DFT results

Q: What does r2SCAN+U shifted to the HSE06 gap give for orthorhombic Co9 Cu3 O16 (C222, orthorhombic)?
A: The refractive index at long wavelengths is 2.47, the electronic permittivity is 6.09, the refractive index at 589 nm is 2.67, the birefringence at long wavelengths is 0.029, the birefringence at 589 nm is 0.035 and the onset of direct absorption at 1 per μm is 2.47 eV.

Q: What does r2SCAN+rVV10 shifted to the HSE06 gap give for trigonal Br6 Ce1 Li1 Tl1 (P-31c, trigonal)?
A: The refractive index at long wavelengths is 2.07, the electronic permittivity is 4.28, the refractive index at 589 nm is 2.62, the birefringence at long wavelengths is 0.008, the birefringence at 589 nm is 0.206 and the onset of direct absorption at 1 per μm is 1.88 eV.